DFT results

germanium (Ge) (space group Fd-3m), under uniaxial strain perpendicular to (111), in-plane lattice parameters fixed; r2SCAN; interatomic distance for the most elongated Ge–Ge neighbor pair under 15% tensile strain: 2.790 Å; interatomic distance for the most elongated Ge–Ge neighbor pair under 18% tensile strain: 2.885 Å; interatomic distance for the most elongated Ge–Ge neighbor pair under 19.5% tensile strain: 2.934 Å; interatomic distance for the most elongated Ge–Ge neighbor pair under 21% tensile strain: 3.017 Å